W6C5 (space group C2/m) | LDA | mean distance from the W site to its 5 nearest neighbours: 2.172 Å